r2SCAN predicts that tetragonal Mg₂WPd₉ (space group P4/mmm, no. 123) has a DOS within ~0.4 eV of EF of 0.618 states/eV per atom. vdW-DF predicts that monoclinic Ag₅CuAu (space group P2/m, no. 10) (remark: doubtful: it includes the strain energy of another functional's geometry) has an E_f of 0.12 eV atom⁻¹. optB86b-vdW gives a neutral Hf vacancy (site 2 of 2) in HfSnO4 (space group Pmmm) (24-atom cell) a calculated widest gap in the density of states around EF of 1.537 eV and a calculated energy gap between occupied and unoccupied states of 0.000 eV. r2SCAN predicts that a neutral Mn-on-Cr antisite in CrMn2Ga (space group Fm-3m) (32-atom cell) (remark: doubtful: the cell isn't fully relaxed) has a DOS within ~0.4 eV of EF of 0.834 states/eV per atom, a spin polarization near EF of -37.30 %, a total magnetization of the cell of 80.99 Bohr magnetons and a max. atomic spin moment ms of 3.667 Bohr magnetons. LDA predicts that a (100)-oriented surface of tetragonal BaRh₂GaAs (space group I4mm, no. 107) (6.3 Å thick layer) (remark: doubtful: it includes the strain energy of another functional's geometry) has a surface energy of 1.43 J m⁻². HSE06 gives the (001) surface of Ni2Cu (space group C2/c) (8.1 Å film) a calculated energy gap of 0.00 eV. N12 predicts that Cl incorporated on the S sublattice (ClS) (next to 1 Cu and 3 In) in rhombohedral CuInS₂ (space group R3m, no. 160) (1 out of 14) has a ΔE_sub of 0.94 eV. PBEsol predicts that neutral C in an interstitial position (Cᵢ) in tetragonal V₃P (space group I-4, no. 82) (32-atom host supercell, chemical potentials taken from the elemental phases) has a formation energy of 0.94 eV. HSE06 predicts that monoclinic Ba₂Ag₂Cu₂Se₃S (space group Cm, no. 8) has an average Se nearest-neighbor distance of 2.298 Å and an average S nearest-neighbor distance of 2.176 Å. rVV10 predicts that Al incorporated on the In sublattice (AlIn) in Bi2Te3-type In₂Te₃ (1 out of 14) has a DOS within ~0.4 eV of EF of 0.386 states/eV per atom. r2SCAN predicts that HfZr2TiMo2O12 (space group P1) has a max. atomic spin moment ms of 1.046 Bohr magnetons. PBEsol predicts that orthorhombic Al₄Co₄Ni₄Cu₃Ag (space group Immm, no. 71) has a ρ_calc of 7.923 g/cm3, an average nearest-neighbor distance of 2.432 Å, a lattice constant a of 6.384 Å, a b of 7.562 Å, a unit-cell edge length c of 7.614 Å and an average distance from Cu to its 12 nearest neighbors of 2.533 Å. optB86b-vdW gives a (001)-oriented surface of monoclinic YS₂ (space group P2₁/c, no. 14) (11.6 Å thick layer) (remark: doubtful: it includes the strain energy of another functional's geometry) a surface energy of 1.02 J m⁻². PBEsol predicts that Pb substituting for Al in purple plague (AuAl2) (space group Fm-3m) (1 in 16) has a ΔE_sub of 1.54 eV. optB88-vdW predicts that a (001)-oriented surface of orthorhombic PdAg₂ (space group Pnma, no. 62) (18.1 Å thick layer) (remark: doubtful: it includes the strain energy of another functional's geometry) has a surface energy of 1.20 J m⁻². mBEEF predicts that Co2AlSiGe (space group Cm) has a DOS within ~0.4 eV of EF of 0.348 states/eV per atom. r2SCAN+rVV10 gives La substituting for Zr in ZrWMo2S8 (space group P3m1) (1 in 4) a ΔE_sub of 2.34 eV. PBEsol predicts that a film, in (100) orientation, of HfTiV₂O₈ (thickness t ≈ 10 Å (ordered-cell indices), Se substitution at the outermost O sites) has a magnetization M of 0.22 μ_B/atom. rev-vdW-DF2 gives a free-standing 2D crystal of trigonal ordered InTe₀.₅Se₀.₅ (space group P-3m1, no. 164) (1L) (remark: doubtful) an E_vac − E_CBM of 4.46 eV. BEEF-vdW predicts that monoclinic YScPt₂Ag₂ (space group Pm, no. 6) (remark: doubtful: it includes the strain energy of another functional's geometry) has an excess enthalpy over a mechanical mixture of Cmcm YPtAg and Cmcm ScPtAg of 20.12 meV atom⁻¹. HSE06 predicts that the (010) surface of Ir2Pt (space group Cmcm) (11.6 Å film) has a work function φ of 5.77 eV. PBEsol predicts that Bi substituting for Ge in Zr3Ti3Ge2Si (space group P31m) (1 in 12) has a ΔE_sub of 1.26 eV. HSE06 gives a free-standing 2D crystal of hexagonal AlB₂N₃ (space group P6₃/mcm, no. 193) (2L) a calculated smallest direct gap of 4.677 eV. r2SCAN predicts that the (100) surface of K2CdGeSe4 (space group I-42m) (7.9 Å film) has a surface energy of 0.24 J m⁻².